Computed values

## a-SiO2 functionalized with OH at 4.1 groups/nm², Si atom (in a molecule with no bond to the surface; bonded to 2 N and 2 C) of intact adsorbed SiMe2(NMe2)2, coverage = 0.69/nm2
PBEsol ΔSCF on r2SCAN+rVV10 geometries results
remark: its lab check passed, but had no case like this; one small patch, and a learned potential made the glass; the surface is metastable, as it has a lower form
core-level Si 2p3/2 binding energy (from the vacuum level of the adsorbate-free surface, calibrated to one measured line): 106.81 eV
core-level Si 2p3/2 binding-energy shift (relative to the substrate's own line): -1.77 eV

## bare Si(100) slab with p(2×2) dimer buckling, surface Si atom (bonded to 3 Si, and to O of the adsorbate; 0.4 Å below the adsorbate-free surface's top heavy atom) beside intact adsorbed HCHO, coverage = 0.85/nm2
HSE06 ΔSCF on r2SCAN+rVV10 geometries results
core-level Si 2p3/2 binding energy (from the vacuum level of the adsorbate-free surface, calibrated to one measured line): 104.94 eV
core-level Si 2p3/2 binding-energy shift (relative to the substrate's own line): 0.65 eV